First-principles data

| formula | system | functional | remark | XPS chemical shift of Xe 3d5/2 vs. Xe bonded to 2 F in XeF₂(g) [eV] | screening contribution to the Xe 3d5/2 binding energy shift with respect to Xe bound to 2 F atoms in gaseous XeF₂ [eV] |
|---|---|---|---|---|---|
| anatase TiO₂(001) hydroxylated to 4.7 terminal OH groups/nm² | Xe atom (bonded to 2 F) of intact adsorbed XeF2, coverage 0.78 per nm² | r²SCAN ΔSCF on r²SCAN+rVV10 geometries | not checked against measurements; the real surface's full reconstruction is left out; at best metastable, as a reacted form is lower; less sure, as electrons probably drifted into a level that the hole pulls down | -1.60 | -2.13 |